{"formula": "bond scission of adsorbed CHCHCCH that gives CHCCHC* and H* on ruthenium (101̄1)", "xc": "r2SCAN+rVV10//rev-vdW-DF2", "remark": "not checked against measurements", "reaction energy (each species adsorbed separately) [eV]": -0.39}